DFT results

* SnSiGe2 in Imm2: HSE12 computed energy band gap 0.46 eV
* intermetallic Ba₄Au₃ in C2/m, #12: HSE computed energy band gap 0.00 eV